Calculated properties

PET-OMat-S (machine-learned potential) run on CaScZnGa (F4̄3m), (110) slab, film 7.3 angstroms in thickness finished: γ_surf = 0.78 J m-2
MS0 run on BeCd₂SeTe₂ (I4̄m2), (100) slab, film 10.6 angstroms in thickness finished: γ_surf = 0.29 J m-2